Calculated properties

formula & system & functional & remark & result \\
\hline
substrate-free HfO2 film 8 cation layers thick, cut parallel to the (001) plane of the antipolar Pbca crystal & clean slab, indexed to a 10.0 × 5.2 × 5.0 Å bulk cell & one-shot HSE06 on r²SCAN+rVV10 orbitals and geometries & this method missed its lab check; the k-mesh can miss a band edge & ionisation energy (from the bulk band edge, mean of both faces) 8.64 eV \\
free-standing (110) film of 8 cation layers cut from zinc blende (F-43m) ZnO & clean slab, indexed to a 4.5 × 4.5 × 4.5 Å bulk cell & r²SCAN+rVV10 & not checked against measurements; the k-mesh can miss a band edge & ionisation energy (mean of both faces) 6.12 eV; electron affinity (mean of both faces) 4.75 eV; computed band gap (counting any surface states) 1.4 eV \\
freestanding ZrO2 membrane with (110) faces and 8 cation layers, derived from the monoclinic P21/c polymorph & 1 O replaced by NH on each surface per 39 Å² cell & one-shot HSE06 on r²SCAN+rVV10 orbitals and geometries & not checked against measurements; sensitive to the arrangement of H; the k-mesh can miss a band edge & ionisation energy (mean of both faces) 6.11 eV; electron affinity (mean of both faces) 1.16 eV; computed band gap (counting any surface states) 5.0 eV \\
freestanding (101)-oriented rutile SnO2 (P42/mnm) film 6 cation layers thick & 1 O replaced by NH on each surface per 27 Å² cell & r²SCAN+rVV10 & the same calculation in HSE06 missed its lab check; sensitive to the arrangement of H; the k-mesh can miss a band edge & ionisation energy (from the bulk band edge, mean of both faces) 6.80 eV \\
a free-standing (101) film of 3 cation layers cut from tetragonal (P42/nmc) Hf0.5Zr0.5O2 & indexed on a 3.6 × 3.6 × 5.2 Å cell, Hf and Zr in alternate planes, with 4 H2O taken up on each face per 45 Å² cell & HSE06 on r²SCAN+rVV10 geometries & this method missed its lab check; it may have no barrier to the lower form; sensitive to the arrangement of H; only metastable; the k-mesh can miss a band edge & ionisation energy (from the bulk band edge, face with the higher vacuum level) 6.55 eV; ionisation energy (from the bulk band edge, face with the lower vacuum level) 6.51 eV \\
β-Ga2O3 film (C2/m phase, (010) orientation, free-standing, 7 cation layers) & clean slab, indexed to a 12.2 × 3.0 × 5.8 Å bulk cell & r²SCAN+rVV10 & the same calculation in HSE06 missed its lab check; it may have no barrier to the lower form; only metastable; the k-mesh can miss a band edge & ionisation energy (from the bulk band edge, face with the higher vacuum level) 7.71 eV; ionisation energy (from the bulk band edge, face with the lower vacuum level) 7.51 eV \\
free-standing HfO2 slab (parent phase: polar orthorhombic Pca21, orientation: (001), cation layers: 6) & polar c axis, 1×2 supercell, 2 OH⁻ adsorbed on the positive surface and as many H⁺ on the negative, 2 Al substituting for Hf and 1 O vacancy, all per 52 Å² cell, dopants in the central layers & r²SCAN+rVV10 & not checked against measurements; the doped film is only metastable; sensitive to the arrangement of H; the k-mesh can miss a band edge & ionisation energy (polarization's positive face) 6.43 eV; ionisation energy (polarization's negative face) 5.77 eV; electron affinity (polarization's positive face) 2.55 eV; electron affinity (polarization's negative face) 1.89 eV; computed band gap (counting any surface states) 3.9 eV \\
free-standing (100)-oriented anatase TiO2 film (I41/amd, 3 cation layers thick) & zero adsorbate coverage & HSE06 on r²SCAN+rVV10 geometries & not checked against measurements; it may have no barrier to the lower form; only metastable; the k-mesh can miss a band edge & ionisation energy (mean of both faces) 7.97 eV; electron affinity (mean of both faces) 4.12 eV; computed band gap (counting any surface states) 3.9 eV \\
free-standing wurtzite (P6_3mc) GaN(11-20) slab with 10 cation layers & NH3 coverage of 1 per 29 Å² on each side & one-shot HSE06 on r²SCAN+rVV10 orbitals and geometries & not checked against measurements; sensitive to the arrangement of H; the k-mesh can miss a band edge & ionisation energy (mean of both faces) 6.01 eV; electron affinity (mean of both faces) 2.80 eV; computed band gap (counting any surface states) 3.2 eV \\
freestanding (100)-oriented rutile GeO2 (P42/mnm) film 6 cation layers thick & zero adsorbate coverage & r²SCAN+rVV10 & the same calculation in HSE06 missed its lab check; the k-mesh can miss a band edge & ionisation energy (from the bulk band edge, mean of both faces) 8.64 eV \\
a free-standing (-201) film of 6 cation layers cut from θ (C2/m) Al2O3 & indexed on a 11.8 × 2.9 × 5.6 Å cell, bare & HSE06 on r²SCAN+rVV10 geometries & this method missed its lab check; the k-mesh can miss a band edge & ionisation energy (from the bulk band edge, mean of both faces) 9.05 eV \\
unsupported 6-cation-layer Hf0.5Zr0.5O2 (101) slab cleaved from the tetragonal P42/nmc phase & indexed on a 3.6 × 3.6 × 5.2 Å cell, Hf and Zr in alternate planes, bare, doped with 1 Sr for Hf and 1 O vacancy per 45 Å² cell, dopants in the second cation layer & r²SCAN+rVV10 & not checked against measurements; the doped film is only metastable; the k-mesh can miss a band edge & ionisation energy (face near the dopants) 6.19 eV; ionisation energy (far face) 7.15 eV; electron affinity (face near the dopants) 1.97 eV; electron affinity (far face) 2.93 eV; computed band gap (counting any surface states) 4.2 eV \\
(210) slab in vacuum with 16 cation layers cleaved from bulk rock-salt MgO (space group Fm-3m) & 2×1 supercell, 4 H2O adsorbed on each surface per 39 Å² cell & r²SCAN+rVV10 & the same calculation in HSE06 missed its lab check; sensitive to the arrangement of H; the k-mesh can miss a band edge & ionisation energy (from the bulk band edge, mean of both faces) 4.13 eV \\